Calculated properties

Calculations on Ca1 In2 Ni1 (Cmcm) with DFT-r2SCAN yield a field gradient Vzz (Ca) of 2.20 ×10²¹ V/m², a field gradient's asymmetry (Ca) of 0.84, a quadrupole coupling size (Ca) of 2.17 MHz, a highest NQR line (Ca) of 0.431 MHz, a field gradient Vzz (Ni) of -1.98 ×10²¹ V/m² and a field gradient's asymmetry (Ni) of 0.31.
With DFT-r2SCAN, we obtain for Au1 Pt2 Rh1 (R-3m) a net moment of 0.51 μB/atom.
Calculations on Al1 Bi1 Cl6 (P21/c) with DFT-HSE06 yield a calculated band gap of 4.89 eV.
Calculations on S1 Zr3 (I-4) with DFT-r2SCAN yield an electrons per atom (filled shells, Zr 4d) of 3.2, a band centre from the Fermi level (filled shells, Zr 4d) of -1.76 eV, an electrons per atom (filled shells, S 3p) of 4.4 and a band centre from the Fermi level (filled shells, S 3p) of -5.99 eV.
With DFT-r2SCAN, we obtain for Ca3 Zn1 (Pnma) a unscreened plasma energy of free electrons of 2.63 eV, a least unscreened plasma energy over polarisations of 2.43 eV, a lowest plasmon of 3.88 eV, a width of clear window above plasmon of 0.00 eV, a plasmonic quality −ε1/ε2 at 633 nm of 1.7 and a sunlight absorbed by an opaque piece of 25 %.
With DFT-r2SCAN, we obtain for Mg2 Ru1 Si1 (P63/mmc) an energy of formation of -0.34 eV/atom.
Calculations on Ba1 Mg1 P2 Sr1 (Cmc21) with r2SCAN+rVV10 yield a hole mass (along a) of 0.40 m_e, a hole mass (along b) of 1.8 m_e and a hole mass (along c) of 2.0 m_e.
With r2SCAN+rVV10, we obtain for Cs1 Ra1 Se4 V1 (P21/m) a field gradient Vzz (Cs) of -2.98 ×10²¹ V/m², a field gradient's asymmetry (Cs) of 0.85, a quadrupole coupling size (Cs) of 0.247 MHz, a highest NQR line (Cs) of 0.049 MHz, a field gradient Vzz (Ra) of 13.3 ×10²¹ V/m² and a field gradient's asymmetry (Ra) of 0.79.
With r2SCAN+U, we obtain for Ga2 Ni1 O4 (R3m) a net moment of 0.00 μB/atom.
Calculations on Au4 Ga2 In1 (R-3m) with DFT-r2SCAN yield an energy of formation of -0.14 eV/atom.
With r2SCAN+rVV10 shifted to the HSE06 gap, we obtain for Ag1 Nb1 Rb2 S4 (Fddd) a refractive index at 589 nm (along a) of 2.37, a refractive index at 589 nm (along b) of 2.27 and a refractive index at 589 nm (along c) of 2.23.
With DFT-r2SCAN, we obtain for Ca4Au5Zn3 (Pm) a mean Bader charge (Ca) of 1.42 e, a mean Bader charge (Au) of -1.16 e and a mean Bader charge (Zn) of 0.04 e.
Calculations on Sc2Cr4Ge5 (Ibam) with DFT-r2SCAN yield a states at the Fermi level per eV per atom of its element (Sc 3d) of 0.45, a states at the Fermi level per eV per atom of its element (Cr 3d) of 0.64, a states at the Fermi level per eV per atom of its element (Ge 4s) of 0.037 and a states at the Fermi level per eV per atom of its element (Ge 4p) of 0.17.
Calculations on Br6 Ge2 Mn1 (C2/m) with r2SCAN+U+rVV10 yield an energy above hull of 12 meV/atom and a density of 4.41 g/cm³.
With DFT-r2SCAN, we obtain for B2 Pt13 (P-1) an energy of formation of -0.10 eV/atom.
Calculations on Ta1 W1 Zn4 (F-43m) with DFT-r2SCAN yield a mean Bader charge (Ta) of 0.94 e, a mean Bader charge (W) of -0.14 e and a mean Bader charge (Zn) of -0.20 e.
With DFT-r2SCAN, we obtain for Al4 Fe1 Ir1 Y2 (Amm2) an electrons per atom (filled shells, Al 3p) of 2.3 and a band centre from the Fermi level (filled shells, Al 3p) of -2.88 eV.
Calculations on Ag1 Br5 Na1 Pu1 (C2/c) with r2SCAN+U yield a site moments (Pu) of 4.81 μB.
Calculations on Hf1 Rh4 Sn1 Zn2 (P4/mmm) with DFT-r2SCAN yield a mean interband ε2 from 800 to 2500 nm of 30.
With r2SCAN+U, we obtain for Cr3 Mg2 O8 (P63mc) a shear modulus of 71.9 GPa, a Young's modulus of 187 GPa, a Poisson ratio of 0.30, a density of 4.09 g/cm³, a hydrostatic bulk modulus of 149 GPa and a universal anisotropy index of 0.62.
With DFT-r2SCAN, we obtain for CuPtO3 (Cmmm) an energy of formation of -0.68 eV/atom.
Calculations on Co4 Ge6 Sc1 (I-42m) with DFT-r2SCAN yield a calculated band gap of 0.00 eV.
Calculations on RhPdCuSb (F-43m) with DFT-r2SCAN yield an interband ε2 (0.5 eV) of 38, an interband ε2 (0.75 eV) of 9.0, an interband ε2 (1 eV) of 5.1, an interband ε2 (1.25 eV) of 7.6, an interband ε2 (1.5 eV) of 9.9 and an interband ε2 (2 eV) of 11.
Calculations on Al2 Cu7 Y3 (R-3m) with DFT-r2SCAN yield a permittivity at 633 nm (ε1) of -10 and a permittivity at 633 nm (ε2) of 14.
With DFT-r2SCAN, we obtain for double perovskite Sr2ZnUO6 an energy of formation of -3.01 eV/atom.
With r2SCAN+U, we obtain for Li2FeTiO4 (Cc) an energy above hull of 47 meV/atom and a density of 4.12 g/cm³.
Calculations on Ir2 Nb1 Ta5 (P-4m2) with DFT-r2SCAN yield an electrons per atom (filled shells, Ta 5d) of 4.0, a band centre from the Fermi level (filled shells, Ta 5d) of -2.62 eV, an electrons per atom (filled shells, Nb 4d) of 4.3, a band centre from the Fermi level (filled shells, Nb 4d) of -2.60 eV, an electrons per atom (filled shells, Ir 5d) of 7.8 and a band centre from the Fermi level (filled shells, Ir 5d) of -3.73 eV.
With DFT-r2SCAN, we obtain for ScZrRuPd (F-43m) an interband ε2 (0.5 eV) of 37, an interband ε2 (0.75 eV) of 30, an interband ε2 (1 eV) of 41, an interband ε2 (1.25 eV) of 27, an interband ε2 (1.5 eV) of 22 and an interband ε2 (2 eV) of 13.
With r2SCAN+rVV10, we obtain for S1 Sb2 Sc2 Sr2 (I4/mmm) a magnetisation of 0.084 T and a spin polarisation at Fermi level of 58 %.
With DFT-HSE06, we obtain for B3 H12 Pm1 (Fm-3c) (remark: 4f levels left out) a calculated least direct gap of 5.80 eV.
With r2SCAN+U, we obtain for Na5NpO4 (C2/m) an energy of formation of -2.00 eV/atom.
Calculations on Ag5 In1 (C2/m) with DFT-r2SCAN yield a permittivity at 633 nm (ε1) of -16 and a permittivity at 633 nm (ε2) of 5.5.